{"formula": "Y₅ScAu₆", "sg": "Immm", "xc": "r²SCAN", "remark": "metallic, and in good metals electrons carry most of the heat", "B/G ratio": 3.20, "longitudinal sound velocity [km s⁻¹]": 3.64, "transverse elastic wave velocity v_t [km s⁻¹]": 1.71, "mean sound speed [km s⁻¹]": 1.92, "Θ_D [K]": 203, "amorphous limit of the lattice thermal conductivity [W/(m·K)]": 0.49}
{"formula": "BaAg₂Cl₆", "sg": "Immm", "xc": "r²SCAN+rVV10", "remark": "metallic, and in good metals electrons carry most of the heat", "B/G ratio": 3.52, "longitudinal sound velocity [km s⁻¹]": 3.72, "transverse elastic wave velocity v_t [km s⁻¹]": 1.69, "mean sound speed [km s⁻¹]": 1.91, "Θ_D [K]": 191, "amorphous limit of the lattice thermal conductivity [W/(m·K)]": 0.45}
{"formula": "BaRu₂Si₂", "sg": "Fddd", "xc": "r²SCAN", "remark": "metallic, and in good metals electrons carry most of the heat", "B/G ratio": 2.35, "longitudinal sound velocity [km s⁻¹]": 5.30, "transverse elastic wave velocity v_t [km s⁻¹]": 2.76, "mean sound speed [km s⁻¹]": 3.09, "Θ_D [K]": 337, "amorphous limit of the lattice thermal conductivity [W/(m·K)]": 0.81}
{"formula": "Ta₄MnSi₃", "sg": "I4/mcm", "xc": "r²SCAN", "remark": "metallic, and in good metals electrons carry most of the heat", "B/G ratio": 1.85, "longitudinal sound velocity [km s⁻¹]": 5.43, "transverse elastic wave velocity v_t [km s⁻¹]": 3.04, "mean sound speed [km s⁻¹]": 3.39, "Θ_D [K]": 408, "amorphous limit of the lattice thermal conductivity [W/(m·K)]": 1.0}
{"formula": "Yb₂IrGe₂", "sg": "C2/m", "xc": "r²SCAN", "remark": "metallic, and in good metals electrons carry most of the heat", "B/G ratio": 1.90, "longitudinal sound velocity [km s⁻¹]": 3.65, "transverse elastic wave velocity v_t [km s⁻¹]": 2.03, "mean sound speed [km s⁻¹]": 2.26, "Θ_D [K]": 246, "amorphous limit of the lattice thermal conductivity [W/(m·K)]": 0.57}
{"formula": "UOsB₄", "sg": "Cmmm", "xc": "r²SCAN", "remark": "metallic, and in good metals electrons carry most of the heat", "B/G ratio": 1.28, "longitudinal sound velocity [km s⁻¹]": 6.35, "transverse elastic wave velocity v_t [km s⁻¹]": 3.93, "mean sound speed [km s⁻¹]": 4.33, "Θ_D [K]": 593, "amorphous limit of the lattice thermal conductivity [W/(m·K)]": 1.7}
{"formula": "Ti2CrMn5B2", "sg": "P4/mbm", "xc": "r²SCAN", "remark": "metallic, and in good metals electrons carry most of the heat", "B/G ratio": 1.18, "longitudinal sound velocity [km s⁻¹]": 6.66, "transverse elastic wave velocity v_t [km s⁻¹]": 4.20, "mean sound speed [km s⁻¹]": 4.62, "Θ_D [K]": 612, "amorphous limit of the lattice thermal conductivity [W/(m·K)]": 1.7}
{"formula": "CaLaCu₄Si₂", "sg": "P6̄m2", "xc": "r²SCAN", "remark": "metallic, and in good metals electrons carry most of the heat", "B/G ratio": 1.92, "longitudinal sound velocity [km s⁻¹]": 4.90, "transverse elastic wave velocity v_t [km s⁻¹]": 2.72, "mean sound speed [km s⁻¹]": 3.03, "Θ_D [K]": 342, "amorphous limit of the lattice thermal conductivity [W/(m·K)]": 0.83}
{"formula": "MgTi₂VO₆", "sg": "R3", "xc": "r²SCAN+U", "B/G ratio": 2.15, "longitudinal sound velocity [km s⁻¹]": 8.38, "transverse elastic wave velocity v_t [km s⁻¹]": 4.49, "mean sound speed [km s⁻¹]": 5.02, "Θ_D [K]": 686, "amorphous limit of the lattice thermal conductivity [W/(m·K)]": 2.0}
{"formula": "V8O15", "sg": "P-1", "xc": "r²SCAN+U", "B/G ratio": 2.03, "longitudinal sound velocity [km s⁻¹]": 8.60, "transverse elastic wave velocity v_t [km s⁻¹]": 4.69, "mean sound speed [km s⁻¹]": 5.23, "Θ_D [K]": 721, "amorphous limit of the lattice thermal conductivity [W/(m·K)]": 2.1}
{"formula": "Zr₃Ir₇Si₄", "sg": "C2/m", "xc": "r²SCAN", "remark": "metallic, and in good metals electrons carry most of the heat", "B/G ratio": 2.08, "longitudinal sound velocity [km s⁻¹]": 5.53, "transverse elastic wave velocity v_t [km s⁻¹]": 2.99, "mean sound speed [km s⁻¹]": 3.34, "Θ_D [K]": 400, "amorphous limit of the lattice thermal conductivity [W/(m·K)]": 1.0}
{"formula": "Sr₂MnPd₃Ge₄", "sg": "P4̄m2", "xc": "r²SCAN", "remark": "metallic, and in good metals electrons carry most of the heat", "B/G ratio": 2.58, "longitudinal sound velocity [km s⁻¹]": 4.29, "transverse elastic wave velocity v_t [km s⁻¹]": 2.17, "mean sound speed [km s⁻¹]": 2.43, "Θ_D [K]": 267, "amorphous limit of the lattice thermal conductivity [W/(m·K)]": 0.65}
{"formula": "Cu₃AuAl₂", "sg": "I4₁/amd", "xc": "r²SCAN", "remark": "metallic, and in good metals electrons carry most of the heat", "B/G ratio": 2.62, "longitudinal sound velocity [km s⁻¹]": 4.94, "transverse elastic wave velocity v_t [km s⁻¹]": 2.48, "mean sound speed [km s⁻¹]": 2.79, "Θ_D [K]": 349, "amorphous limit of the lattice thermal conductivity [W/(m·K)]": 0.98}
{"formula": "TiV₃O₈", "sg": "Cc", "xc": "r²SCAN+U", "B/G ratio": 2.76, "longitudinal sound velocity [km s⁻¹]": 8.01, "transverse elastic wave velocity v_t [km s⁻¹]": 3.96, "mean sound speed [km s⁻¹]": 4.45, "Θ_D [K]": 585, "amorphous limit of the lattice thermal conductivity [W/(m·K)]": 1.7}
{"formula": "Sc₄Cu₃In", "sg": "R3̄m", "xc": "r²SCAN", "remark": "metallic, and in good metals electrons carry most of the heat", "B/G ratio": 2.34, "longitudinal sound velocity [km s⁻¹]": 5.04, "transverse elastic wave velocity v_t [km s⁻¹]": 2.63, "mean sound speed [km s⁻¹]": 2.94, "Θ_D [K]": 332, "amorphous limit of the lattice thermal conductivity [W/(m·K)]": 0.82}
{"formula": "Cu₃Ag₂Zn₄", "sg": "C2/m", "xc": "r²SCAN", "remark": "metallic, and in good metals electrons carry most of the heat", "B/G ratio": 4.17, "longitudinal sound velocity [km s⁻¹]": 4.23, "transverse elastic wave velocity v_t [km s⁻¹]": 1.80, "mean sound speed [km s⁻¹]": 2.04, "Θ_D [K]": 254, "amorphous limit of the lattice thermal conductivity [W/(m·K)]": 0.76}